Formula  Space group  Case  Functional  Remark  top zone-centre optical mode [cm⁻¹]
D022 TaAl3  I4/mmm  +2.25% shear strain between [100] and [001]  hybrid DFT (HSE06)  without LO-TO splitting  365
tetragonal Al1 Pd1 Rh1 Zn1  P4mm  -  DFT (r2SCAN)  without LO-TO splitting  333